Calculated properties

CsGe2Br5 (P1) by r2SCAN+rVV10 -> magnetic moment 0.0 μB per atom
AuSi2P3 (Cmc2_1) by HSEsol -> magnetic moment 0.0 μB per atom